## NbTaLi2O6 in #146
PET-OMat-S+D3(BJ) (machine-learned potential) results
volume: 10.6 Å3/atom

## ThCo2As2 in P4/nmm, (100) surface, 4.1 Å film
PBEsol results
remark: doubtful: the gap is so narrow that the bands may be crossed or inverted
theoretical minimum direct band gap: 0.350 eV

## HfZr in P-6m2, (11-20) surface, 7.9 Å film
PBEsol results
mean distance to the closest neighbouring atom: 2.990 Å
slab thickness between the outermost nuclei: 6.075 Å
minimum nearest-neighbour distance: 2.966 Å

## 3R-MoS2 in R3m, sheet, 2 layers
r2SCAN+rVV10 results
theoretical minimum direct band gap: 1.755 eV

## BiNbCl in #156, ultrathin sheet, layer count 1
LDA results
near-Fermi-level density of states (DOS, window half-width ≈ 0.2 eV): 0.549 states/eV per atom

## (11-20) ordered ZnS0.5Se0.5 surface in #160, d_slab = 3.9 Å
CHGNet 0.3.0 (machine-learned potential) results
surface energy: 0.25 J/m^2

## CrSr2O4Cl in #57, Te substituting for Cl, 1 out of 4
PBEsol+U results
total spin moment ms of the cell: 3 μB
largest on-site spin moment: 0.992 μB

## Zn2MgS2Se in #156
PBE results
bulk elastic modulus: 60 GPa

## GaInPSb in #6
PBEsol results
E_f: -0.12 eV/atom

## ordered WS1.5Se0.5 in #8, ultrathin sheet, layer count 1
HSE06@PBE results
theoretical electronic band gap: 2.44 eV

## MoWSe2S2 in #156, Br substituting for S (site 2 of 4), 1 out of 12
r2SCAN+rVV10 results
theoretical HOMO-LUMO gap: 0.000 eV

## HgZnSSe in R3m, (11-20) surface, 4.1 Å film
PBE results
remark: doubtful: it includes the strain energy of another functional's geometry
surface energy: 0.16 J/m^2

## Bi2Te3 in #166, ultrathin sheet, N = 2 layers
vdW-DF-C09 results
E_vac − E_VBM: 5.01 eV
measured: Bi2Te3 (R-3m): ionisation energy 5.3 eV (photoemission threshold)

## C40 WSi2, Ga substituting for Si, 1 out of 18
PBE results
substitution energy E_sub: 0.16 eV

## W8Ti2ZrHf in #156, neutral Zr antisite on the Ti site (next to 1 Hf, 3 Ti and 12 W), 36-atom supercell, elemental reference states
PET-MAD-S 1.6 (machine-learned potential) results
ΔEf: -0.32 eV

## Cd3Se2Te in P63mc, (10-10) surface, 3.8 Å film
HSE06@PBE results
electron affinity: 3.60 eV

## (100) t-ZrO2 surface, d_slab = 16.3 Å
PBE results
surface energy: 1.09 J/m^2
measured: ZrO2 (tetragonal, P42/nmc): mean surface energy 0.9 J/m² (powder, nanostructure, surface enthalpy, nanocrystalline, area from XRD crystallite size, oxide melt solution calorimetry)

## (001) AlSc2N3 surface in #71, d_slab = 18.3 Å
PBE results
theoretical electronic band gap: 0.69 eV

## Al2Ga8As3PSb6 in #1
PBE results
mixing energy relative to Ga4AlAs2Sb3 and Ga4AlP2Sb3 in the Cm structure: -1.391 meV atom⁻¹

## W2Re in Fmmm, (001) surface, 19.9 Å film
PBE results
near-Fermi-level density of states (DOS, window half-width ≈ 0.2 eV): 0.845 states/eV per atom

## (10-11) Y2TeO6 surface in #148, d_slab = 19.5 Å
MACE-MPA-0 (machine-learned potential) results
surface energy: 0.76 J/m^2

## (001) rock-salt VC surface, d_slab = 12.5 Å
PBEsol results
near-Fermi-level density of states (DOS, window half-width ≈ 0.2 eV): 0.550 states/eV per atom

## Ta10Ge3Si3 in Fmm2, neutral Ta vacancy (next to 2 Ge, 3 Si and 6 Ta), 32-atom cell, from the pure elements
PBE results
ΔEf: 2.62 eV

## ordered SnS1.5Se0.5 in #156
PBE+D3(BJ) results
lattice constant a: 3.709 Å
unit-cell parameter c: 11.72 Å

## (001) Mo2W surface in #69, d_slab = 13.3 Å
PBE results
near-Fermi-level density of states (DOS, window half-width ≈ 0.2 eV): 0.763 states/eV per atom

## GaAlLi2C2 in #115
PBEsol results
remark: doubtful
⟨ε∞⟩: 8.040
long-wavelength refractive index n∞ averaged over polarisation directions: 2.835

## Ca2FeO3Cl in P4/nmm, sheet, 2 layers
optB88-vdW results
electron work function: 4.99 eV

## AuHf2 in #139
PBEsol results
near-Fermi-level density of states (DOS, window half-width ≈ 0.2 eV): 0.363 states/eV per atom
average Fermi velocity: 4.914 10⁵ m/s

## CuInSSe in P3m1, Pb substituting for In, 1 in 9
LDA results
remark: doubtful: it includes the strain energy of another functional's geometry
substitution energy E_sub: 0.36 eV

## (100) Ga3As2Sb surface in #44, d_slab = 4.1 Å
PBEsol results
surface energy: 0.51 J/m^2

## (0001) ω-Zr surface in #191, d_slab = 8.3 Å
ADP (force field) results
surface energy: 1.29 J/m^2
measured: Zr (α (hcp), P63/mmc): mean surface energy 1.9 J/m²

## (100) PtZrSi2 surface in #31, d_slab = 8.1 Å
rev-vdW-DF2 results
electron work function: 4.39 eV